Computed values

BN [Fmm2] by PBEsol -> energy relative to the P63/mmc structure 0.00 meV/atom
HfN (hafnium nitride) [F-43m] by WC (remark: doubtful: it includes the strain energy of another functional's geometry) -> energy relative to the P63/mmc structure 299.0 meV/atom
InS (indium sulfide) [Fm-3m] by LDA (VWN) (remark: doubtful: it includes the strain energy of another functional's geometry) -> energy relative to the P63/mmc structure 56.49 meV/atom
MoP (molybdenum phosphide) [P63/mmc], started as NiAs type by LDA (remark: doubtful: it includes the strain energy of another functional's geometry) -> energy relative to the P63/mmc structure 31.85 meV/atom
Hf2N2S [P-3m1] by PBE -> energy relative to the P63/mmc structure 15.69 meV/atom
GaS (gallium sulfide) [R-3m] by LDA -> energy relative to the P63/mmc structure 5.85 meV/atom
Mg [C2/m] by LDA (remark: doubtful: it includes the strain energy of another functional's geometry) -> energy relative to the P63/mmc structure -6.87 meV/atom
cubic Heusler Mn3Ge [Fm-3m] by LDA (remark: doubtful: it includes the strain energy of another functional's geometry) -> energy relative to the P63/mmc structure -68.24 meV/atom
A15 V3Ga [Pm-3n] by SevenNet-0 (machine-learned potential) -> energy relative to the P63/mmc structure -93.66 meV/atom
NaS (sodium sulfide) [Fm-3m] by PET-OMat-S (machine-learned potential) -> energy relative to the P63/mmc structure 507.0 meV/atom
β-K2CO3 [C2/c] by LDA (remark: doubtful: it includes the strain energy of another functional's geometry) -> energy relative to the P63/mmc structure -16.87 meV/atom
CuSe (copper selenide) [Fm-3m] by LDA (remark: doubtful: it includes the strain energy of another functional's geometry) -> energy relative to the P63/mmc structure 10.18 meV/atom